Computed values

| formula | symmetry | case | functional | remark | surface energy γ [J m-2] |
|---|---|---|---|---|---|
| Al2NP(11-20) | P3m1 | film 10.5 angstroms in thickness | PBE+D3(BJ) | doubtful: it includes the strain energy of another functional's geometry | 0.51 |